First-principles data

HSEsol run on CrPt₄ (I4/m) (remark: not the ground state) finished: computed band gap = 0.00 eV
r²SCAN run on Y3Fe2Cd (P4/mmm) (remark: doubtful: it relaxed to a cell whose proportions differ from the given one's by over 8%) finished: bulk modulus = 60 GPa
BEEF-vdW run on TiIn3 (I4/mmm) (remark: without LO-TO splitting) finished: highest zone-center phonon frequency = 179 cm⁻¹
r²SCAN run on Zn3PCl3 (Pm) finished: volume = 24.1 Å³ per atom